Calculated properties

clean Cu(111), ordered monolayer of the thiol C12H26S (R-SH → RS* + ½ H2, R = dodecyl), molecules packed at 3.64 per nm², 1 to a cell
functional: r2SCAN+rVV10 on rev-vdW-DF2 geometries
remark: this kind of calculation missed its lab check; without the metal adatoms that real thiolates bind; such changes were mostly too negative
work function shift relative to the uncoated surface: -1.04 eV

clean Ru(0001), ordered monolayer of the phosphonic acid C4H11O3P (R-PO(OH)2 → RPO3* + H2, R = butyl), molecules packed at 4.54 per nm², 2 to a cell
functional: r2SCAN+rVV10 on rev-vdW-DF2 geometries
remark: this kind of calculation missed its lab check; such changes were mostly too negative
work function shift relative to the uncoated surface: -1.10 eV